{"formula": "Bi4As2Se3", "sg": "P-3m1, no. 164", "case": "ε = +1.5% along [1-100], all other strain components zero", "xc": "HSE06+D3", "mean nearest-neighbor separation [angstrom]": 2.878, "shortest center-to-vertex distance in the Se coordination polyhedron [angstrom]": 2.835, "longest center-to-vertex distance in the Se coordination polyhedron [angstrom]": 3.085}
{"formula": "CuSn2Bi", "sg": "P21/m, no. 11", "case": "using the AgSn2Bi cell parameters", "xc": "DFT (PBEsol)", "mean nearest-neighbor separation [angstrom]": 2.893, "avg. NN distance at the Cu site (9 neighbors) [angstrom]": 2.974}
{"formula": "BaLa5Se8", "sg": "I-4, no. 82", "case": "using the BaLa5S8 cell parameters", "xc": "DFT (r2SCAN)", "mean nearest-neighbor separation [angstrom]": 2.977, "avg. NN distance at the Se site (9 neighbors) [angstrom]": 3.163}
{"formula": "lutetium pyrosilicate", "sg": "Fd-3m, no. 227", "case": "using the Sc2Si2O7 cell parameters", "xc": "DFT (r2SCAN)", "mean nearest-neighbor separation [angstrom]": 1.838, "avg. NN distance at the Lu site (2 neighbors) [angstrom]": 2.014}
{"formula": "C2H6Cl5SeTa", "sg": "Cmc21, no. 36", "case": "+1.12% shear deformation between [001] and [100]", "xc": "r2SCAN+D3(BJ)", "mean nearest-neighbor separation [angstrom]": 1.636, "shortest center-to-vertex distance in the H coordination polyhedron [angstrom]": 1.085, "longest center-to-vertex distance in the H coordination polyhedron [angstrom]": 1.087}
{"formula": "CoPtNi6Si8", "sg": "Pm, no. 6", "case": "(001)-plane biaxial strain: -3%, cell clamped out of plane", "xc": "DFT (r2SCAN)", "mean nearest-neighbor separation [angstrom]": 2.241, "shortest center-to-vertex distance in the Ni coordination polyhedron [angstrom]": 2.224, "longest center-to-vertex distance in the Ni coordination polyhedron [angstrom]": 2.727}
{"formula": "TiMnCoGa", "sg": "F-43m, no. 216", "case": "(001)-plane biaxial strain: -2.4%, cell clamped out of plane", "xc": "DFT (PBEsol)", "mean nearest-neighbor separation [angstrom]": 2.463, "shortest center-to-vertex distance in the Mn coordination polyhedron [angstrom]": 2.463, "longest center-to-vertex distance in the Mn coordination polyhedron [angstrom]": 2.463}
{"formula": "Al8P2As4BiSb", "sg": "I-42m, no. 121", "case": "using the Ga8P2As4BiSb cell parameters", "xc": "DFT (r2SCAN)", "mean nearest-neighbor separation [angstrom]": 2.466, "avg. NN distance at the Al site (4 neighbors) [angstrom]": 2.494}
{"formula": "PbVO3", "sg": "Pnma, no. 62", "case": "using the CaVO3 cell parameters", "xc": "DFT (r2SCAN)", "mean nearest-neighbor separation [angstrom]": 2.029, "avg. NN distance at the Pb site (8 neighbors) [angstrom]": 2.650}
{"formula": "orthorhombic zinc germanium nitride", "case": "ε = +2% along [001], all other strain components zero", "xc": "DFT (r2SCAN)", "mean nearest-neighbor separation [angstrom]": 1.910, "shortest center-to-vertex distance in the Ge coordination polyhedron [angstrom]": 1.864, "longest center-to-vertex distance in the Ge coordination polyhedron [angstrom]": 1.885}
{"formula": "BaSrZr2As4O16", "sg": "C2/m, no. 12", "case": "+1.2% shear deformation between [010] and [001]", "xc": "DFT (r2SCAN)", "mean nearest-neighbor separation [angstrom]": 1.800, "shortest center-to-vertex distance in the Sr coordination polyhedron [angstrom]": 2.648, "longest center-to-vertex distance in the Sr coordination polyhedron [angstrom]": 2.677}
{"formula": "Sb4Te3", "sg": "R-3m", "case": "+1.8% shear strain between [11-20] and [0001]", "xc": "DFT (r2SCAN)", "mean nearest-neighbor separation [angstrom]": 3.006, "shortest center-to-vertex distance in the Sb coordination polyhedron [angstrom]": 2.921, "longest center-to-vertex distance in the Sb coordination polyhedron [angstrom]": 3.185}
{"formula": "Pd3SeS3Te2", "sg": "P3m1, no. 156", "case": "using the Pt3SeS3Te2 cell parameters", "xc": "r2SCAN+D3(BJ)", "mean nearest-neighbor separation [angstrom]": 2.517, "avg. NN distance at the Pd site (6 neighbors) [angstrom]": 2.531}
{"formula": "Ag2Cu2Zn", "sg": "R-3m, no. 166", "case": "using the Pt2Cu2Zn cell parameters", "xc": "DFT (r2SCAN)", "mean nearest-neighbor separation [angstrom]": 2.584, "avg. NN distance at the Ag site (12 neighbors) [angstrom]": 2.748}
{"formula": "In3Al2BAs6", "sg": "P3m1, no. 156", "case": "using the In3Al2BP6 cell parameters", "xc": "DFT (r2SCAN)", "mean nearest-neighbor separation [angstrom]": 2.343, "mean distance between the As site and its first-shell neighbors [angstrom]": 2.407}
{"formula": "Na6AsPS8", "sg": "Pm", "case": "+2% uniaxial strain along [001], other dimensions held", "xc": "DFT (r2SCAN)", "mean nearest-neighbor separation [angstrom]": 2.334, "shortest center-to-vertex distance in the P coordination polyhedron [angstrom]": 2.040, "longest center-to-vertex distance in the P coordination polyhedron [angstrom]": 2.052}
{"formula": "Ir3Co", "sg": "Imm2, no. 44", "case": "++− spin pattern", "xc": "DFT (PBEsol)", "mean nearest-neighbor separation [angstrom]": 2.634}
{"formula": "In3Y4BN8", "sg": "P3m1, no. 156", "case": "using the Ga3Y4BN8 cell parameters", "xc": "DFT (r2SCAN)", "mean nearest-neighbor separation [angstrom]": 2.026, "mean distance between the In site and its first-shell neighbors [angstrom]": 2.118}
{"formula": "GaAlPSb", "sg": "P3m1, no. 156", "case": "+2.25% shear deformation between [0001] and [11-20]", "xc": "DFT (r2SCAN)", "mean nearest-neighbor separation [angstrom]": 2.450, "shortest center-to-vertex distance in the Ga coordination polyhedron [angstrom]": 2.468, "longest center-to-vertex distance in the Ga coordination polyhedron [angstrom]": 2.649}
{"formula": "MgCo2Pb", "sg": "P4/mmm", "case": "on the lattice of MgCo2Sn", "xc": "DFT (PBEsol)", "mean nearest-neighbor separation [angstrom]": 2.615, "avg. NN distance at the Pb site (14 neighbors) [angstrom]": 2.788}
{"formula": "USn3", "sg": "P4/mmm", "case": "+4.5% biaxial strain in the (110) plane, other dimensions held", "xc": "DFT (PBEsol)", "mean nearest-neighbor separation [angstrom]": 3.224, "shortest center-to-vertex distance in the Sn coordination polyhedron [angstrom]": 3.224, "longest center-to-vertex distance in the Sn coordination polyhedron [angstrom]": 3.369}
{"formula": "cesium hexafluoroscandate", "sg": "Fm-3m, no. 225", "case": "using the Cs3TbF6 cell parameters", "xc": "DFT (PBEsol)", "mean nearest-neighbor separation [angstrom]": 2.424, "avg. NN distance at the Sc site (6 neighbors) [angstrom]": 2.037}
{"formula": "LaTeSe2O", "sg": "P4/nmm, no. 129", "case": "(001)-plane biaxial strain: +2.25%, cell clamped out of plane", "xc": "DFT (r2SCAN)", "mean nearest-neighbor separation [angstrom]": 2.595, "shortest center-to-vertex distance in the Se coordination polyhedron [angstrom]": 2.554, "longest center-to-vertex distance in the Se coordination polyhedron [angstrom]": 3.270}
{"formula": "Ca2Cu2Zn", "sg": "Immm, no. 71", "case": "using the Ca2Ru2Zn cell parameters", "xc": "DFT (r2SCAN)", "mean nearest-neighbor separation [angstrom]": 2.699, "avg. NN distance at the Cu site (4 neighbors) [angstrom]": 2.504}